vanadium dioxide fluoride (Cc), (110) facet / DFT (r2SCAN) (remark: may be polar) / surface energy: 0.32 J/m²
InLi$_{2}$Sb (Fm-3m), (111) facet / r²SCAN+rVV10 / surface energy: 0.50 J/m²
pyrochlore cadmium niobate, (331) facet / DFT (r2SCAN) (remark: may be polar) / surface energy: 1.28 J/m²
TaPbBa$_{2}$O$_{6}$ (R-3), (10-11) facet / DFT (LDA) (remark: perhaps lowered by a distortion) / surface energy: 0.47 J/m²
ferroelectric lithium metaniobate (R3c), (11-23) facet / DFT (r2SCAN) / surface energy: 1.18 J/m²
W$_{6}$Cs$_{2}$Br$_{3}$Cl$_{11}$ (P31c), (10-11) facet / DFT (r2SCAN) / surface energy: 0.11 J/m²
Be2NiO3 (P42/mmc), (201) surface, no spin / DFT (r2SCAN) (remark: may be polar) / surface energy: 1.77 J/m²
AlHgCsSe$_{3}$ (P2$_{1}$/c), (011) facet / DFT (r2SCAN) / surface energy: 0.05 J/m²
B2 cobalt monoaluminide, (210) facet / DFT (r2SCAN) / surface energy: 2.67 J/m²
Zn$_{2}$Nb (P6$_{3}$/mmc), (20-21) facet / DFT (r2SCAN) / surface energy: 2.03 J/m²
TiHf$_{2}$Te$_{2}$ (I4/mmm), (001) facet / r²SCAN+D4 / surface energy: 0.16 J/m²
AlGe$_{8}$Sb (R3m), (10-14) facet / r²SCAN+rVV10 / surface energy: 1.08 J/m²